First-principles data

amorphous InGaZnO4, O atom (neighbours Ga at 1.86 Å (which has 4 O), Zn at 2.02 Å (4 O), In at 2.19 Å (5 O), In at 2.26 Å (6 O); 2.57 Å from the defect) at an O vacancy (charge 0; the missing O was bonded to 2 In, 1 Ga and 1 Zn; nearest metals In at 2.1 Å, Zn at 2.2 Å, In at 2.3 Å, Ga at 2.4 Å and Zn at 3.3 Å) | LAK with a full core hole on r2SCAN geometries (remark: such values missed their lab check; a learned potential made the glass) | O K-edge onset energy relative to that of the same atom in the defect-free cell: -0.21 eV | O K-edge XAS centroid shift vs. the same atom in the defect-free structure: 0.01 eV
amorphous InZnO_x (In/Zn = 1/3), O atom (neighbours Zn at 2.02 Å (which has 4 O), Zn at 2.04 Å (4 O), In at 2.13 Å (5 O), In at 2.57 Å (6 O), In at 2.62 Å (5 O); 1.77 Å from the defect) at an O vacancy (charge +2; the missing O was bonded to 3 In and 1 Zn; nearest metals In at 2.0 Å, In at 2.2 Å, In at 2.6 Å, Zn at 2.8 Å and Zn at 2.9 Å) | r2SCAN with a full core hole (remark: such values missed their lab check; a learned potential made the glass; includes a lasting rearrangement of the glass) | O K-edge onset energy relative to that of the same atom in the defect-free cell: -0.75 eV | O K-edge XAS centroid shift vs. the same atom in the defect-free structure: -0.10 eV